First-principles data

When thermal atomic layer deposition of Mo on Mo(110) from MoCl₄ and SiH₄, with MoCl₄ dosed first (doses: 10 Pa for 2 s then 100 Pa for 10 s, with 5 s purges) is calculated with a mean-field microkinetic model on RPBE//rev-vdW-DF2 (worse than guessing on published processes) (remark: this model missed its lab check; some by-products' volatility is assumed; self-limited growth, with solid Mo3Si favoured), the net Mo growth per cycle (300 °C) is 7.5 atoms/nm².